Computed values

Ga2BAs3 (space group I-4m2), (100) surface, 3.8 Å film
functional: r2SCAN+D3(BJ)
electron affinity χ: 3.71 eV

PtAg₅ (space group P4/mmm), (1 1 0)-oriented surface, d_slab = 6.0 Å
functional: EAM (force field)
surface energy σ: 1.13 J/m^2

KTaO₃ (space group C2/m), neutral oxygen vacancy defect (Vac(O)) (site 2 of 3), 30-atom host supercell, chemical potentials taken from the elemental phases
functional: r2SCAN+rVV10
defect formation enthalpy ΔHf: 6.93 eV

MnFeAl2, (110) film, about 8 Å thick
functional: r2SCAN
remark: doubtful
computed energy band gap: 0.00 eV

IrPt (space group P4/nmm), (100) surface, 8.2 Å film
functional: HSE06
remark: doubtful: it includes the strain energy of another functional's geometry
surface energy σ: 2.74 J/m^2

RuNiSi (space group P3m1), manganese dopant on a nickel site (Mn(Ni)) (next to 3 Ni, 6 Ru and 5 Si), 1 out of 12
functional: PBEsol
electronic DOS in a window of about ±0.4 eV centered on the Fermi energy: 0.647 states/eV per atom
near-EF spin polarization: -3.19 %
total magnetization of the cell: 1.118 Bohr magnetons
largest local magnetic moment (spin contribution): 1.092 Bohr magnetons

InAl₂AsSb₂ (space group Imm2), (0 1 0)-oriented surface, d_slab = 12.9 Å
functional: SG4
electron affinity χ: 4.13 eV

Mg₂CdSe₃ (space group Cc)
functional: HSE12
computed energy band gap: 3.17 eV

TaPt2Se6 (space group P-3m1), Bi substituting for Ta, 1 in 4
functional: r2SCAN
electronic DOS in a window of about ±0.4 eV centered on the Fermi energy: 0.190 states/eV per atom

ordered Ga₀.₅Al₀.₅P₀.₂₅As₀.₇₅ (space group Fmm2), neutral arsenic interstitial (Asᵢ), supercell of 40 atoms
functional: r2SCAN
computed largest energy gap near the Fermi level: 0.600 eV
computed E_gap (HOMO-LUMO): 0.000 eV

ordered HfSe₁.₅Te₀.₅ (space group P3m1), phosphorus dopant on a tellurium site (P(Te)) (site 1 of 2), 1 out of 8
functional: SG4
remark: doubtful: it includes the strain energy of another functional's geometry
substitution energy: 0.77 eV

Ir₂Ni₃ (space group R3̄m)
functional: r2SCAN
remark: doubtful: two programs disagree under PBEsol
magnetization M: 0.74 μB per atom

Ag₄Cu (space group Cmcm), (1 0 0)-oriented surface, d_slab = 7.9 Å
functional: HSE06
remark: doubtful: it includes the strain energy of another functional's geometry
surface energy σ: 0.88 J/m^2

CsCuF3 (space group I4/mcm), (100) surface, 9.7 Å film
functional: r2SCAN+SOC
workfunction: 5.75 eV

Hf₄VC₅ (space group R3̄m), neutral vanadium on the hafnium site (site 2 of 2), 30-atom host supercell, chemical potentials taken from the elemental phases
functional: HSE06
remark: doubtful: it includes the strain energy of another functional's geometry
defect formation enthalpy ΔHf: 1.80 eV

Ta2AlC (space group R3m), (11-20) surface, 6.1 Å film
functional: r2SCAN
surface energy σ: 2.92 J/m^2